When K4SSe in No. 123 is calculated with DD-RSH-CAM, the theoretical minimum direct band gap is 4.326 eV.
We ran B3LYP on Si3GeSn2 in No. 119 and found that its theoretical minimum direct band gap is 1.258 eV.
We ran DFT (LDA) on CdAs2O6 in No. 162 and found that its theoretical minimum direct band gap is 2.671 eV.
We ran DFT-HSE06 on Cd6MgS7 in No. 160 and found that its theoretical minimum direct band gap is 2.332 eV.